1. smirnite (Bi₂O₂(TeO₃)), Te-site vacancy: r²SCAN+rVV10 with HSE06 band edges (remark: further charges may be stable) E_ZPL (hole capture, initial charge -2) 1.60 eV, dFC (hole capture, initial charge state -2) 0.82 eV, avg. phonon energy (h⁺ capture at q = -2) 47 meV, Huang–Rhys factor S (lower bound, hole capture, q = -2) 17.3, classical activation barrier to radiationless hole capture at a centre of charge -2 0.19 eV, emission peak energy for radiative hole capture in charge state -2 0.78 eV
2. R-Nb2O5 (C2/m), (311) surface, ending in half a plane of O over half a plane of Nb, half a plane of O and O, from the bulk band edges: DFT (r2SCAN) ionization potential (IP) 8.7 eV [experiment: Nb2O5 (phase not stated): ionisation energy = 7.79 eV]